{"formula": "gas-phase proton-transfer reaction ZrCl4 + N2H4 → Zr(NH2NH)Cl3 + HCl", "xc": "PBE0-D3(BJ)//ωB97X-D3(BJ)", "remark": "the same calculation in ωB97M-V missed its lab check on activation energies; the saddle lies below the separated products", "activation enthalpy at 298 K (from separated reactants, singlet path) [kJ/mol]": 16.3}
{"formula": "CuAl2", "sg": "I4/mcm", "case": "free-standing 3 nm thick (101) film, 48 atomic layers, both faces Al-terminated and cut 0.34 Å above the next Cu layer, 300 K, current along [010]", "xc": "RPBE on rescaled r²SCAN geometries", "remark": "not checked against measurements", "ballistic conductance per width [G₀/nm]": 23.1, "ballistic conductance per cross-sectional area [×10¹⁵ S/m²]": 0.585, "ratio to the bulk's ballistic conductance per area": 0.621, "ratio to the bulk's conductivity (at the same constant relaxation time)": 0.395}
{"formula": "the second transition state in the aqueous cleavage of the Si-N bond of Si(NHSiH3)3-NH2 (a cluster model of silicon nitride) by water (helped by H3PO4)", "case": "3 further explicit waters, etchant at 1 mol/L, associative path; at this point: 2 H transfers", "xc": "B3LYP-D4/C-PCM", "Si-N distance (bond to the leaving group) [Å]": 2.032, "magnitude of the imaginary frequency [cm-1]": 907}
{"formula": "orthorhombic SrPdIn2 intermetallic", "sg": "Cmcm, No. 63", "case": "at the r2SCAN equilibrium geometry, lattice constants ordered a < c < b", "xc": "LAK", "mean Fermi velocity [×10⁵ m/s]": 7.40}